{"compound": "CoRhSi", "space_group": "Cmcm", "method": "DFT (r2SCAN)", "average partial charge on cobalt by Bader partitioning [e]": 0.05, "average partial charge on rhodium by Bader partitioning [e]": -0.62, "average partial charge on silicon by Bader partitioning [e]": 0.57}
{"compound": "Hf2Ru3Sb2", "space_group": "R3m", "method": "DFT (r2SCAN)", "calculated lowest direct bandgap including spin-orbit interaction [eV]": 0.89}
{"compound": "Ca₅Zn₂Sn", "space_group": "I4/mcm, No. 140", "method": "DFT (r2SCAN)", "partial DOS of Ca 3d states at E_F per eV and Ca atom": 0.65, "partial DOS of Zn 3d states at E_F per eV and Zn atom": 0.007, "partial DOS of Sn 5s states at E_F per eV and Sn atom": 0.013, "partial DOS of Sn 5p states at E_F per eV and Sn atom": 0.27}
{"compound": "Zr₄SiTe₅", "space_group": "C2/m, No. 12", "method": "r²SCAN+rVV10", "imaginary part of the dielectric constant due to interband transitions at 3 eV": 8.5, "imaginary part of the dielectric constant due to interband transitions at 5 eV": 9.6}
{"compound": "FeNi", "space_group": "Pmma, No. 51", "method": "DFT (r2SCAN)", "plasma energy [eV]": 6.81, "square root of the mean-square Fermi velocity [×10⁵ m/s]": 6.27, "interconnect figure of merit ρλ [×10⁻¹⁶ Ω m²]": 8.04, "minimum plasma frequency [eV]": 6.32, "highest plasma frequency ω_p in any direction [eV]": 7.59, "ρλ along the most favorable axis [×10⁻¹⁶ Ω m²]": 5.58}
{"compound": "ThHg₃", "space_group": "P6₃/mmc, No. 194", "method": "DFT (r2SCAN)", "11 component of the elastic stiffness tensor in Voigt notation [GPa]": 108, "12 component of the elastic stiffness tensor in Voigt notation [GPa]": 71.3, "13 component of the elastic stiffness tensor in Voigt notation [GPa]": 61.9, "33 component of the elastic stiffness tensor in Voigt notation [GPa]": 130, "44 component of the elastic stiffness tensor in Voigt notation [GPa]": 19.2}
{"compound": "NaLi₂AgS₂", "space_group": "Ibam, No. 72", "method": "DFT (r2SCAN)", "average partial charge on sodium by Bader partitioning [e]": 0.84, "average partial charge on lithium by Bader partitioning [e]": 0.89, "average partial charge on silver by Bader partitioning [e]": 0.20, "average partial charge on sulfur by Bader partitioning [e]": -1.41}
{"compound": "Tl₂BaTiF₈", "space_group": "P2/m, No. 10", "method": "DFT (r2SCAN)", "minimum titanium–fluorine bond distance d_min [Å]": 1.84, "minimum thallium–fluorine bond distance d_min [Å]": 2.62, "minimum barium–fluorine bond distance d_min [Å]": 2.63}